Computed values

Mo (Im-3m), randomly placed Ag atoms on Mo sites, 12.0 per 100 lattice sites, atoms at rest, averaged over directions
functional: r2SCAN + Kubo-Greenwood on PBEsol geometries
electrical resistivity in the T → 0 limit: 63.5 μΩ·cm
specific residual resistivity of the defects ρ_0/c: 5.3 μΩ cm per % of sites

cobalt disilicide (Fm-3m), randomly distributed substitutional In on Si sites, 18% of Si sites, equivalent to 12.1 per 100 total lattice sites, no thermal vibrations, isotropic average
functional: r2SCAN + Kubo-Greenwood on PBEsol geometries
electrical resistivity in the T → 0 limit: 81.6 μΩ·cm
specific residual resistivity of the defects ρ_0/c: 6.8 μΩ cm per % of sites